Simulation summary

Formula & Symmetry & System & Functional & Result \\
\hline
La2Ir4Ga3Sb & P-4m2 & 193Ir Mössbauer spectrum & r2SCAN meta-GGA & ⟨δ⟩ relative to Ir metal 0.31 mm/s \\
Cs2PaTeI5 & I4mm, No. 107 & - & HSE06 hybrid DFT & calculated bandgap energy 2.03 eV \\
SrMg2Ir2 & I4/mmm, No. 139 & - & r2SCAN meta-GGA & reflectance at 450 nm 56 %; reflectance at 550 nm 55 %; reflectance at 633 nm 54 %; reflectance at 650 nm 53 % \\
LiLa4PdO8 & Cmmm, No. 65 & - & r2SCAN meta-GGA & hull distance 13 meV atom⁻¹; energy of cohesion 6.14 eV atom⁻¹; calculated density 6.48 g/cm^3 \\
RaReF6 & R-3m & - & r2SCAN shifted to the HSE06 gap & long-wavelength limit of the optical refractive index n∞ 1.59; high-frequency dielectric constant 2.53; real part of the complex refractive index at 589 nm 1.60; birefringence Δn at long wavelengths 0.035; Δn(589 nm) 0.036; constringence 74 \\
Ba5Co5O13F & Cc, No. 9 & - & r2SCAN+U & hole effective mass along b 9.4 mₑ; m*h,a 20 mₑ \\
Pd4Ag3Al & I4/mmm & - & r2SCAN meta-GGA & Al quadrupolar coupling constant CQ (absolute value) 1.90 MHz; highest ν_NQR(Al) 0.569 MHz \\
Sc4TaN5 & Immm, No. 71 & - & r2SCAN meta-GGA & colour parameter L* 56; CIELAB a* (+ red, − green) 27; color parameter b* 20; C*ab 34 \\
TlCu5V3O13 & P-1, No. 2 & - & HSE06 hybrid DFT & calculated bandgap energy 3.00 eV \\
K2NiBr6 & Fm-3m, No. 225 & - & r2SCAN+U+rVV10 & total magnetic moment per atom 0.01 μB/atom \\
Mg2CrRh3 & Cmmm & - & r2SCAN meta-GGA & Cr-site Vzz -0.53 ×10²¹ V/m²; asymmetry parameter of the electric field gradient at Cr 0.65; Cr quadrupolar coupling constant CQ (absolute value) 1.93 MHz; highest ν_NQR(Cr) 1.03 MHz \\
TlGaBr4 & P21/c, No. 14 & - & r2SCAN+rVV10 shifted to the HSE06 gap & direct absorption edge (α = 1 μm⁻¹) 4.77 eV; calculated onset energy in excess of the band gap Eg 0.16 eV; direct absorption edge (α = 10 μm⁻¹) 5.06 eV; direct optical absorption coefficient α at λ = 589 nm 0.00 per μm; ideal solar cell efficiency for a 0.5 μm thick absorber with direct absorption only 0.0 % \\
Y2Ag3Zn & Pmm2 & - & r2SCAN meta-GGA & volume-normalised absorption cross-section of a small spherical particle in water over 400–700 nm 34 μm²/μm³; volume-normalised absorption cross-section of a small spherical particle in water over 700–1350 nm 4.1 μm²/μm³ \\
K4ZnP2 & R-3m & - & r2SCAN+rVV10 shifted to the HSE06 gap & n⊥c (λ = 589 nm) 2.25; nc(589 nm) 3.00 \\
C13H21NaO4 & P1, No. 1 & - & r2SCAN+rVV10 shifted to the HSE06 gap & direct absorption edge (α = 1 μm⁻¹) 5.23 eV; calculated onset energy in excess of the band gap Eg 0.00 eV; direct absorption edge (α = 10 μm⁻¹) 5.35 eV; direct optical absorption coefficient α at λ = 589 nm 0.00 per μm; ideal solar cell efficiency for a 0.5 μm thick absorber with direct absorption only 0.0 % \\
Pu2Mo3Si4 & P21/c, No. 14 & - & r2SCAN meta-GGA & on-site magnetic moment m_Pu 4.62 Bohr magnetons \\
Tl2TcBr2F4 & C2/m, No. 12 & - & r2SCAN+rVV10 & electron occupation of the 4p subshell per bromine atom 5.3; Br 4p-band center vs. VBM (occupied states) -2.14 eV; electron occupation of the 2p subshell per fluorine atom 5.5; F 2p-band center vs. VBM (occupied states) -4.11 eV \\
Ac2CdOsO8 & P-1, No. 2 & - & HSE06 hybrid DFT & calculated minimum direct energy gap 1.85 eV; calculated SOC-corrected band gap 1.77 eV; calculated lowest direct energy gap with spin–orbit effects 1.77 eV \\
MnPt3Al & C2/c, No. 15 & - & r2SCAN meta-GGA & density of states at the Fermi level with spin-orbit coupling 0.34 per eV per atom; spin-orbit-corrected cohesive energy E_coh 5.20 eV atom⁻¹ \\
LaGe3 & R-3m, No. 166 & - & r2SCAN meta-GGA & electron occupation of the 5d subshell per lanthanum atom 2.2; centre of gravity of the occupied La 5d states with respect to the Fermi energy -3.30 eV; electron occupation of the 4f subshell per lanthanum atom 0.2; centre of gravity of the occupied La 4f states with respect to the Fermi energy -1.40 eV; electron occupation of the 4s subshell per germanium atom 1.5; centre of gravity of the occupied Ge 4s states with respect to the Fermi energy -8.09 eV \\
C12H9F3N2Si & P-1, No. 2 & - & r2SCAN + spin-orbit coupling & r2SCAN band gap with spin-orbit coupling 1.76 eV \\
Mn3GaN & Pm-3m & - & r2SCAN meta-GGA & interband part of Im ε(ω) at a photon energy of 0.5 eV 49; interband part of Im ε(ω) at a photon energy of 0.75 eV 18; interband part of Im ε(ω) at a photon energy of 1 eV 16; interband part of Im ε(ω) at a photon energy of 1.25 eV 18; interband part of Im ε(ω) at a photon energy of 1.5 eV 16; interband part of Im ε(ω) at a photon energy of 2 eV 14 \\
Mg2CdO2(SO4) & P-1, No. 2 & - & r2SCAN + spin-orbit coupling & valence-band spin splitting 0.00 meV; linear-in-k valence-band spin-splitting parameter 0.00 eV Å; conduction-band spin splitting 0.00 meV; conduction-band spin-splitting coefficient α 0.00 eV Å \\
Li2UTe3 & C2/m, No. 12 & - & r2SCAN+rVV10 & enthalpy of formation -1.07 eV atom⁻¹ \\